Zr6CoGa2 (P-62m) | DFT (r2SCAN) | maximum phonon frequency: 229 1/cm | DOS-weighted average phonon frequency ωav: 144 1/cm | Debye temperature from the first moment of the phonon density of states: 276 K | width of the widest forbidden frequency range between phonon bands: 0 1/cm | energy of zero-point lattice vibrations: 26.8 meV per atom | constant-volume specific heat (Cv, 298 K): 0.288 J/g·K